nitrided SiO2 on the 4H-SiC{0001} faces, Si atom (bonded to 3 O at 1.59 to 1.65 Å and 1 N at 1.72 Å; 3.5 Å from the defect's centre; 1.7 Å into the amorphous SiO2 from the interface at the Si face (0001) of 4H-SiC) at interstitial H (charge +1; 1.4 Å into the amorphous SiO2 from the interface at the Si face (0001) of 4H-SiC) in a stack / r2SCAN ΔSCF on HSE06 geometries (remark: atoms' shifts narrowly missed their lab check; one small model of the interface; the frozen core made Si's shifts 12% too large in test molecules; includes this model's interface dipole) / core-level Si 2p binding-energy shift (relative to the mean line inside the 4H-SiC without the defect): 2.45 eV
an As dangling bond (backed by two Ga) with added SH near the interface of Al2O3 on As-terminated GaAs(001), 0.7 Å into the GaAs from interface 1, the upper As-terminated (001) face of GaAs against Al2O3 / HISS (remark: one site in one model; the site was built around H, so may be tight; a lower structure may be missing; the passivant doesn't stay bonded at the defect; the defect moves or rebonds away from this site; not checked against measurements) / binding energy (positive if bound) relative to a free SH radical (charge 0 before and after): 2.57 eV / binding energy (positive if bound) relative to a free SH radical (Fermi level at the VBM of GaAs): 1.37 eV / binding energy (positive if bound) relative to a free SH radical (Fermi level at mid-gap of GaAs): 2.18 eV / binding energy (positive if bound) relative to a free SH radical (Fermi level at the CBM of GaAs): 1.81 eV
amorphous In-Ga-Zn oxide (In:Ga:Zn = 4:1:1), O atom (bonded to 3 In; 3.93 Å from the defect) at an O vacancy (charge 0; the missing O was bonded to 3 In; nearest metals In at 1.5 Å, In at 2.3 Å, In at 2.8 Å, In at 3.8 Å and In at 3.9 Å) / LAK on r2SCAN geometries (remark: such values missed their lab check; a learned potential made the glass; includes a lasting rearrangement of the glass) / quadrupole coupling C_Q of ¹⁷O: 5.08 MHz
reaction Co(iPr-amd)2* → Co(CH3CH(CH2)NC(CH3)NCH(CH3)CH3)(iPr-amd)* + H* on Co/Si-terminated CoSi(100) precovered with 3.8 I per nm², 1.56 nm² cell, iPr-amd: N,N'-diisopropylacetamidinate / RPBE//rev-vdW-DF2 (remark: the barrier may be too high, as the path starts above the reactants' lowest state; the search may have missed a lower arrangement of the layer; the clean surface was searched harder than the layer; may be bound too weakly, as this method favours another spin; it binds differently on the clean surface) / energy of the transition state less that on the clean surface, both relative to the gas: 1.73 eV
O-transfer step from adsorbed CCHCH2CHCCHCO to the Pt(111) surface, CCHCH2CHCCHCO* → CCHCH2CHCCHC* + O* / r2SCAN+rVV10//rev-vdW-DF2 (remark: the same calculation in rev-vdW-DF2 missed its lab check) / activation barrier from the adsorbed reactant: 2.72 eV
TiAlN2 (space group I41/amd), interstitial B, most stable site, B next to 3 N and 1 Al, B taken from α-rhombohedral B / r2SCAN (remark: not checked against measurements) / solution energy (without zero-point energy): 5.82 eV
HfO2(-111) (monoclinic, hydroxylated, 2.3 terminal OH nm⁻² + 2.3 bridging OH nm⁻²), surface O atom (bonded to H and Hf, and to In of the adsorbate; 0.1 Å above the adsorbate-free surface's top heavy atom) beside intact adsorbed InCl3, adsorbate coverage of 0.76 per nm² / PBEsol ΔSCF on r2SCAN+rVV10 geometries (remark: its lab check passed, but had no case like this) / core-level O 1s binding energy (from the vacuum level of the adsorbate-free surface, calibrated to one measured line): 536.69 eV / core-level O 1s binding-energy shift (relative to the substrate's own line): 1.34 eV
amorphous InGaZnO_x (In/Ga/Zn molar ratio 1/3/6), O atom (bonded to 1 Ga and 2 Zn; 3.19 Å from the defect) at an O vacancy with one H 2.9 Å away (charge -1; as H on metal; the missing O was bonded to 1 Ga and 3 Zn; the metals nearest to the vacant site are Zn at 1.7 Å, Ga at 1.7 Å, Zn at 1.7 Å, Zn at 2.6 Å and Zn at 2.9 Å) / LAK on r2SCAN geometries (remark: such values missed their lab check; a learned potential made the glass; metals trap two of the electrons, and in HSE06 such forms are almost never as stable as charge +1) / quadrupole coupling C_Q of ¹⁷O: 4.11 MHz
β-Si3N4(0001) terminated with 6.0 NH2 and 6.0 NH groups per nm², reaction N-SiH2(NHtBu)* + NH2 → N-SiH2(NH2)* + NHtBu (ligand's substitution by a radical; following N-H* + SiH2(NHtBu)2 → N-SiH2(NHtBu)* + tBuNH2; the grafted Si is bonded to one NH of the surface), lateral cell area of 1.50 nm² / HSE06-D3(BJ)//r2SCAN+rVV10 with a CCSD(T) cluster correction (remark: not checked against measurements) / reaction energy (from the separated reactants to the separated products): -0.17 eV / reaction energy (from the separated reactants to the adsorbed products, before desorption): -0.55 eV / desorption energy of the gaseous product: 0.37 eV
alpha-Al2O3 (space group R-3c), Mg on Al's site next to Si on Al's site, charge +1, spin 1/2, about C1 symmetry, nucleus: Al with 6 O at 1.83 to 2.05 Å, 2.05 Å from the atom with the most spin / DD-PBE0 on HSE06 geometries / quadrupole coupling eQVzz/h of ²⁷Al: 3.66 MHz / net spin on the atom (in its Voronoi cell): -0.005 electrons
GaAl3P4 (space group P-43m), Au on Al's site, an ordered alloy / r2SCAN with HSE06 band edges / zero phonon line (electron capture at charge 0): 1.27 eV / relaxation energy (electron capture at charge 0): 0.18 eV / mean phonon energy (electron capture at charge 0): 35 meV / lower bound on the Huang Rhys factor (electron capture at charge 0): 5.0 / classical barrier to nonradiative capture (electron capture at charge 0): 1.70 eV / emission width at 300 K (electron capture at charge 0): 0.24 eV
Ge (space group Fd-3m), interstitial Pd at the Lomer edge dislocation, Burgers vector 1/2⟨110⟩, line along ⟨110⟩, glide plane (001), core structure: 5/7 ring, one defect per 16.1 Å of line / HSE06 on r2SCAN geometries (remark: not checked against measurements; an electronic state is unsure; the crystal between the cell's cores is strongly sheared) / most stable charge state (at the core, Fermi level 12% of the way up the gap): 0.00 e / most stable charge state (in the bulk, Fermi level 12% of the way up the gap): 0.00 e
sinoite (Si2N2O), nitrogen antisite on the oxygen site neighboring a nitrogen antisite on the oxygen site, charge +1, spin 1/2, about Cs symmetry, nucleus: Si with 4 N at 1.69 to 1.84 Å, 2.7 Å from the atom with the most spin, mean of 2 alike / PBEsol on HSE06 geometries (remark: the isotropic part lacks core polarization) / isotropic ²⁹Si hyperfine coupling a: 9.92 MHz / axial ²⁹Si hyperfine coupling b (A∥ = a + 2b): -0.96 MHz
Ti(0001) with subsurface interstitial P, P: 1.9 at./nm², strongest-binding site 2.15–4.3 Å deep / rev-vdW-DF2 (remark: magnetic, but relaxed without spin; a whole plane shifted sideways, so it may depend on the slab's size) / largest displacement of a host atom: 1.07 Å / strain energy of the host lattice: 1.90 eV
O vacancy with added NH near the a-La2O3/a-SiO2 interface, 0.5 Å deep in a-La2O3, measured from interface 1 / HSE06 (remark: one site in one model; not checked against measurements) / passivation reaction energy (negative if exothermic) exchanging atoms with N2 molecules and H2 molecules (Fermi level at mid-gap of amorphous La2O3): -2.48 eV / passivation reaction energy (negative if exothermic) from NH3, releasing H2 (Fermi level at mid-gap of amorphous La2O3): -1.37 eV
2H-WS2 (space group P6_3/mmc), chlorine replacing sulfur neighboring tantalum replacing tungsten, 2H structure, lattice parameters fixed at measured values, net charge 0 / r2SCAN (remark: such values missed their lab check, which had only other elements) / initial-state S 2p binding-energy shift from the perfect crystal (one atom 2.5 Å from the defect's centre): -0.21 eV / initial-state S 2p binding-energy shift from the perfect crystal (mean over 2 atoms 2.6 Å from the defect's centre): -0.29 eV / initial-state W 4f binding-energy shift from the perfect crystal (mean over 2 atoms 2.6 Å from the defect's centre): 0.17 eV / initial-state S 2p binding-energy shift from the perfect crystal (mean over 2 atoms 3.4 Å from the defect's centre, the lower in value of 2 sorts there): -0.28 eV / initial-state S 2p binding-energy shift from the perfect crystal (one atom 3.4 Å from the defect's centre, the higher in value of 2 sorts there): 0.04 eV / initial-state W 4f binding-energy shift from the perfect crystal (mean over 2 atoms 3.4 Å from the defect's centre): -0.08 eV
fluorinated anatase TiO2(101), with 10.3 F per nm², reaction Ti(HCOO)2* + F* + HCOOH(g) → Ti(HCOO)3* + HF(g) at a top Ti atom (originally bonded to 4 O and 2 F), 1.16 nm² cell / HSE06-D3(BJ)//r2SCAN+rVV10 (remark: not checked against measurements) / reaction energy of the ligand's uptake: 0.39 eV
Mo (space group Im-3m), ordered Al-for-Mo substitution (1 per 16 Mo sites), neutral Mo15Al supercell, space group Pm-3m, uniaxial tension along [100], transverse stresses relaxed / r2SCAN / transverse strain (along [010], at 13.6% tensile strain): -3.8 % / transverse strain (along [010], at 15% tensile strain): -4.4 % / transverse strain (along [010], at 17.5% tensile strain): -5.4 %
fluorinated wurtzite ZnO(10-10), with 11.9 F per nm², C atom (in C3H9Si; bonded to 3 H and Si; one of 3 alike) of reacted SiMe3Cl (split into C3H9Si (on F) and Cl (on Zn)), coverage 0.75 per nm² / PBEsol ΔSCF on r2SCAN+rVV10 geometries (remark: its lab check passed, but had no case like this; the surface is metastable, as it has a lower form; other products may be lower) / core-level C 1s binding energy (from the vacuum level of the adsorbate-free surface, calibrated to one measured line): 289.93 eV
WSi2 (space group I4/mmm), Cd migration by the vacancy mechanism, on Si's site, paired with a vacancy of Si / r2SCAN / Bader charge of Cd (at the transition state): -0.01 e / magnetic moment of Cd (at the transition state): 0 μB / relaxation volume (at the transition state): 8.1 Å³ / shortest Cd-Si distance (at the transition state): 2.60 Å / shortest Cd-W distance (at the transition state): 2.69 Å
α-quartz SiO2 (space group P3_221), technetium replacing silicon, charge +1, spin 1, about C2 symmetry, nucleus: O with 1 Si at 1.67 Å and 1 Tc at 1.80 Å, 1.8 Å from the atom with the most spin, mean of 2 alike / HSE06 / net p spin on the atom (in its PAW sphere): 0.109 electrons
clean (111) surface of palladium, surface Pd atom (bonded to 9 Pd, and to Cl of the adsorbate; level with the adsorbate-free surface's top heavy atom; one of 2 alike) beside reacted HCl (split into Cl (on Pd) and H (on Pd)), adsorbate coverage of 0.95 per nm² / r2SCAN on r2SCAN+rVV10 geometries (remark: other products may be lower) / Bader charge of Pd (ground state): 0.09 e / Bader charge of Pd (with the core hole, counting its charge): 0.25 e / range of the initial-state Pd 3d5/2 shifts over the like atoms (highest less lowest): 0.09 eV
BN (space group F-43m), titanium replacing boron, charge -1, spin 1, about Td symmetry, nucleus: Ti with 4 N at 1.89 Å, part of the defect and with the most spin / r2SCAN on HSE06 geometries (remark: not checked against measurements) / quadrupole coupling eQVzz/h of ⁴⁷Ti: 0.00 MHz
clean (10-10) facet of AlN, ordered monolayer of the alcohol C10H5F17O (R-OH → RO* + H*, R = 1H,1H,2H,2H-perfluorodecyl, H* on a surface anion), molecular coverage 3.24 nm⁻², 1 per periodic cell / BEEF-vdW on rev-vdW-DF2 geometries (remark: this kind of calculation missed its lab check; such changes were mostly too negative) / change in work function on coating (the step in the vacuum level, with no band bending): 1.83 eV